CoNiAgAl3 (P4mm); HSE06; mean density of states in a window of roughly ±0.4 eV centred on E_F: 0.243 states/eV per atom; spin polarisation near the Fermi level: -7.25 %; largest local magnetic moment (spin contribution): 1.124 μB
Cu2WSe5 (C2/m); PBEsol; mean density of states in a window of roughly ±0.4 eV centred on E_F: 0.460 states/eV per atom
Ni₅O₈ (F-43m); r2SCAN (remark: doubtful); mean density of states in a window of roughly ±0.4 eV centred on E_F: 0.406 states/eV per atom; largest local magnetic moment (spin contribution): 1.636 μB
Ti₃VCr₂N₂ (P-3m1); r2SCAN (remark: doubtful); mean density of states in a window of roughly ±0.4 eV centred on E_F: 0.680 states/eV per atom; spin polarisation near the Fermi level: 13.59 %; largest local magnetic moment (spin contribution): 3.185 μB
Hf₇AlC₂N₂ (Pmm2); PBEsol; mean density of states in a window of roughly ±0.4 eV centred on E_F: 0.482 states/eV per atom
PbCu2O3 (Pmmn); r2SCAN; mean density of states in a window of roughly ±0.4 eV centred on E_F: 0.325 states/eV per atom
B5Al3PSb7 (Pmm2), -2.4% uniaxial strain along [100], other dimensions held; r2SCAN; mean density of states in a window of roughly ±0.4 eV centred on E_F: 0.078 states/eV per atom; strain energy per atom: 6.003 meV per atom; uniaxial stress (+ tensile, − compressive): -3.691 GPa
Ti₂Se₃Te (P-6m2), -1.2% [0001] uniaxial strain; rev-vdW-DF2; mean density of states in a window of roughly ±0.4 eV centred on E_F: 0.674 states/eV per atom; strain energy per atom: 0.520 meV per atom; uniaxial stress (+ tensile, − compressive): -0.517 GPa